Simulation summary

crystal	space group	system	method	remark	result
InCo3BiS2	R-3m	-	revTPSS	-	electronic density of states near the Fermi level (within about 0.2 eV) 0.342 states/eV per atom; spin polarization around the Fermi energy 59.88 %; maximum atom-resolved spin moment 0.354 Bohr magnetons
cubic Ba₂ZrFeO₆	No. 225	pressurized to 12 GPa	PBE	doubtful	electronic density of states near the Fermi level (within about 0.2 eV) 0.364 states/eV per atom; spin polarization around the Fermi energy -100 %; maximum atom-resolved spin moment 1.643 Bohr magnetons
IrCoNi2Si4	Pm	-	WC	-	electronic density of states near the Fermi level (within about 0.2 eV) 0.356 states/eV per atom
AlVC2	P3m1	+1% biaxial strain in the (0001) plane	PBE	-	electronic density of states near the Fermi level (within about 0.2 eV) 0.224 states/eV per atom; strain-induced change in total energy 2.907 meV/atom; half-trace of the in-plane stress tensor (compression negative) 4.039 GPa
trigonal GaAl₂	No. 164	-	PBEsol	-	electronic density of states near the Fermi level (within about 0.2 eV) 0.384 states/eV per atom; mean Fermi speed 13.71 10⁵ m/s
tetragonal Sr₂Ti₂Sb₂OF₂	No. 139	-	r2SCAN	-	electronic density of states near the Fermi level (within about 0.2 eV) 0.406 states/eV per atom
trigonal Ti₂CN	No. 164	-	PBEsol	-	electronic density of states near the Fermi level (within about 0.2 eV) 0.436 states/eV per atom; mean Fermi speed 3.639 10⁵ m/s
tetragonal WIrAl₃	No. 107	-	PBE	-	electronic density of states near the Fermi level (within about 0.2 eV) 0.705 states/eV per atom
Ni4N	Pm-3m	+1% biaxial strain in the (110) plane	LDA	-	electronic density of states near the Fermi level (within about 0.2 eV) 1.556 states/eV per atom; spin polarization around the Fermi energy -33.71 %; maximum atom-resolved spin moment 0.566 Bohr magnetons; strain-induced change in total energy 1.729 meV/atom; half-trace of the in-plane stress tensor (compression negative) 3.001 GPa
HfN	P63/mmc	-3% biaxial strain in the (0001) plane, other dimensions held	PBEsol	-	electronic density of states near the Fermi level (within about 0.2 eV) 0.268 states/eV per atom
rhombohedral Ta₃NbC₄	No. 166	under biaxial strain of -1.5% in the (0001) plane	PBE	-	electronic density of states near the Fermi level (within about 0.2 eV) 0.320 states/eV per atom
dhcp Al	P63/mmc	+3% biaxial strain in the (0001) plane, other dimensions held	revPBE	-	electronic density of states near the Fermi level (within about 0.2 eV) 0.439 states/eV per atom; mean Fermi speed 12.72 10⁵ m/s
hexagonal ZnSe	No. 194	-	r2SCAN	doubtful	electronic density of states near the Fermi level (within about 0.2 eV) 0.034 states/eV per atom
rhombohedral TiTaC₂	No. 166	under uniaxial strain of -0.8% in the [11̄00] direction	PBEsol	-	electronic density of states near the Fermi level (within about 0.2 eV) 0.293 states/eV per atom; strain-induced change in total energy 1.055 meV/atom; uniaxial stress (+ tensile, − compressive) -4.020 GPa
Ni2Au2In3Sn3	P3m1	+0.8% biaxial strain in the (10-10) plane	rSCAN	-	electronic density of states near the Fermi level (within about 0.2 eV) 0.309 states/eV per atom
orthorhombic WMoCo₅Ir	No. 38	-	BLYP	-	electronic density of states near the Fermi level (within about 0.2 eV) 0.794 states/eV per atom; spin polarization around the Fermi energy 1.46 %; maximum atom-resolved spin moment 0.597 Bohr magnetons